Ag2ZnZr2F14 (C2/m, No. 12), (100) surface, terminated by F (out of AgF3), with AgF2 (out of AgF3) and Zr beneath, from the bulk band edges by r2SCAN => ionisation energy 8.42 eV
SrCu2Sb2 (P4/nmm, No. 129), (001) surface, Sr-terminated, with Sb beneath by r2SCAN => work function 2.36 eV
MgZn3Se4 (P-43m), interstitial Se, in the growth that favours it most by r2SCAN with HSE06 band edges (remark: further charges may be stable) => E_f(q = +2, E_F = E_VBM) 1.21 eV, E_f(q = +1, E_F = E_VBM) 1.61 eV, E_f(q = 0, E_F = E_VBM) 2.00 eV, E_f(q = -1, E_F = E_VBM) 4.93 eV, E_f(q = -2, E_F = E_VBM) 7.71 eV
NbMn2P12 (C2/c, No. 15), (10-1) surface, P-terminated, with 3 P beneath, from the bulk band edges by r2SCAN => ionisation energy 5.31 eV